Simulation summary

When the reaction SiI2CH2CHCH2* → CH2CHCH2* + SiI2* on Co/Si-terminated CoSi(100) is calculated with optB88-vdW//rev-vdW-DF2 (remark: the same calculation in rev-vdW-DF2 missed its lab check; a pose with a barely broken bond is lower; close to its periodic image, so may depend on the cell's size), the Ea from the adsorbed reactant is 0.78 eV.
We ran RPBE//rev-vdW-DF2 on AlH(CH₃)* dissociation into AlH* and CH₃* on the Al/Rh-terminated RhAl(110) surface (remark: a bond is so stretched that an adsorbate may be little more than its pieces; the barrier may be far too high, as the path may not begin at the reactant's lowest pose) and found that its Ea from the adsorbed reactant is 1.55 eV.
When *CH₃NH₂ → *CH₃NH + *H over W(110) is calculated with optB88-vdW//rev-vdW-DF2 (remark: the same calculation in rev-vdW-DF2 missed its lab check), the Ea from the adsorbed reactant is 0.91 eV and the ETS − E(gas-phase reactant) is -0.49 eV.
We ran RPBE//rev-vdW-DF2 on the reaction AlH3I* → AlH2I* + H* on Al-terminated Al3Ti(110) and found that its Ea from the adsorbed reactant is 0.14 eV.
When *CH₂OH → *CHOH + *H over Rh(211) is calculated with rev-vdW-DF2 (remark: this method missed its lab check), the Ea from the adsorbed reactant is 0.26 eV.
We ran rev-vdW-DF2 on the reaction Cu(hfac)2* → Cu(CF3C(O)CC(CF3)O)(hfac)* + H* on Al-terminated θ-CuAl2(001) precovered with 21.9 Cu per nm² (1.83 nm² cell, hfac: hexafluoroacetylacetonate) (remark: this method missed its lab check on clean surfaces' barriers; the surface itself rearranges; the layer rearranges into a lower form than its reference; it may split as it lands; counts from the reactant's rearranged layer; the layer is metastable) and found that its Ea from the adsorbed reactant is 1.50 eV.
When the dissociation of adsorbed SiH₂OCH(CH₃)₂ into adsorbed SiHOCH(CH₃)₂ and adsorbed H on the Si-terminated (021) surface of C49-TiSi₂ (indexed with a < c < b) is calculated with rev-vdW-DF2 (remark: this method missed its lab check), the Ea from the adsorbed reactant is 0.47 eV.
We ran rev-vdW-DF2 on the reaction Ru(C2H5)Cl(CO)3* → Ru(C2H4)Cl(CO)3* + H* on Ru(0001) (remark: this method missed its lab check; a ligand is bound by another atom than usual; further bonds break past the saddle) and found that its Ea from the adsorbed reactant is 1.03 eV.
When the reaction cyclo[CH(Si)CHCHCHCH]* → (Cp)* + Si* on Ni/Si-terminated NiSi(111) is calculated with RPBE//rev-vdW-DF2, the Ea from the adsorbed reactant is 0.25 eV.
We ran optB88-vdW//rev-vdW-DF2 on AlH₃Br* dissociation to AlH₃* + Br* on the (110) face of the γ phase of TiAl, Al-terminated (remark: the same calculation in rev-vdW-DF2 missed its lab check; a bond is so stretched that an adsorbate may be little more than its pieces) and found that its Ea from the adsorbed reactant is 0.59 eV.
We ran rev-vdW-DF2 on the reaction SiCH₂CHCH₂(a) → CH₂CHCH₂(a) + Si(a) on δ-Ni₂Si(100), Ni termination, b < a < c axis convention (remark: this method missed its lab check) and found that its Ea from the adsorbed reactant is 0.97 eV.
We ran optB88-vdW//rev-vdW-DF2 on the reaction CHCHC* → CHC* + CH* on Si-terminated tetragonal MoSi2(112) (remark: the same calculation in rev-vdW-DF2 missed its lab check; a much lower path may exist) and found that its Ea from the adsorbed reactant is 2.40 eV.
We ran rev-vdW-DF2 on the reaction SiBr* → Br* + Si* on Si-terminated TiSi(210) (axes b < c < a) (remark: this method missed its lab check) and found that its Ea from the adsorbed reactant is 0.06 eV.
When the reaction BCl3* → BCl2* + Cl* on Ir(111) is calculated with r2SCAN+rVV10//rev-vdW-DF2 (remark: the same calculation in rev-vdW-DF2 missed its lab check), the Ea from the adsorbed reactant is 0.09 eV and the ETS − E(gas-phase reactant) is -1.50 eV.
We ran rev-vdW-DF2 on CH₃C(CH₃)N* → CH₃C(CH₂)N* + H* on the Si-terminated Mo₃Si(110) surface (remark: this method missed its lab check) and found that its Ea from the adsorbed reactant is 1.00 eV.
We ran RPBE//rev-vdW-DF2 on *MoO₂F₂ → *MoOF₂ + *O over Mo(321) (remark: it probably has a faster way to split) and found that its Ea from the adsorbed reactant is 0.20 eV and its ETS − E(gas-phase reactant) is -3.17 eV.
When Al(CH₃)Br* dissociation into AlBr* and CH₃* on the Al/Sc-terminated Al₃Sc(111) surface is calculated with rev-vdW-DF2 (remark: this method missed its lab check), the Ea from the adsorbed reactant is 1.15 eV.
When the reaction SiF* → F* + Si* on Si-terminated NbSi2(10-12) is calculated with optB88-vdW//rev-vdW-DF2 (remark: the same calculation in rev-vdW-DF2 missed its lab check; the surface itself rearranges), the Ea from the adsorbed reactant is 1.23 eV.
We ran RPBE//rev-vdW-DF2 on *CH₂NH₂ → *CHNH₂ + *H over Cu(111) and found that its Ea from the adsorbed reactant is 0.99 eV.
We ran r2SCAN+rVV10//rev-vdW-DF2 on *SiCl₂CH₃ → *SiClCH₃ + *Cl over Ni(111) (remark: the same calculation in rev-vdW-DF2 missed its lab check) and found that its Ea from the adsorbed reactant is 0.12 eV.
When the decomposition SiH₃I* → SiH₂I* + H* over Si-terminated IrSi(011), indexed with b < a < c is calculated with RPBE//rev-vdW-DF2 (remark: the saddle has no imaginary mode on a rigid slab; it probably has a faster way to split; the saddle is mainly another motion than the bond's breaking; the reactant is unbound in this method, so this means little), the Ea from the adsorbed reactant is 0.02 eV.
When CH₂OH* → CH₂* + OH* on Pt(111) is calculated with r2SCAN+rVV10//rev-vdW-DF2 (remark: the same calculation in rev-vdW-DF2 missed its lab check), the Ea from the adsorbed reactant is 1.35 eV.
When Si₃H₈(ads) → SiH₃SiH₂(ads) + SiH₃(ads) on CoSi₂(111) with Si termination is calculated with rev-vdW-DF2 (remark: this method missed its lab check; an adsorbed state has a lower form, perhaps behind a barrier), the Ea from the adsorbed reactant is 0.76 eV.
When CH₃CH₂CH₂C* → CH₃CH₂CHC* + H* on the Sc/Si-terminated ScSi(010) surface (lattice constants c < a < b) is calculated with r2SCAN+rVV10//rev-vdW-DF2 (remark: the same calculation in rev-vdW-DF2 missed its lab check; the program warned about an electronic state), the Ea from the adsorbed reactant is 0.74 eV.
We ran r2SCAN+rVV10//rev-vdW-DF2 on the reaction SiIN(C(CH3)(NCH3))(CH3)* → Me-amd* + SiI* on Ru/Si-terminated CsCl-type RuSi(110) (Me-amd: N,N'-dimethylacetamidinate) (remark: the same calculation in rev-vdW-DF2 missed its lab check; the saddle has no imaginary mode on a rigid slab) and found that its Ea from the adsorbed reactant is 0.47 eV.
We ran optB88-vdW//rev-vdW-DF2 on RuCl(CO)(ads) → RuCl(ads) + CO(ads) on RuAl(100) with Al termination (remark: the same calculation in rev-vdW-DF2 missed its lab check) and found that its Ea from the adsorbed reactant is 1.64 eV.
We ran rev-vdW-DF2 on the reaction NiCp(NO)* → Ni(Cp)* + NO* on Al/Ni-terminated NiAl(110) (remark: this method missed its lab check) and found that its Ea from the adsorbed reactant is 0.60 eV and its ETS − E(gas-phase reactant) is -1.51 eV.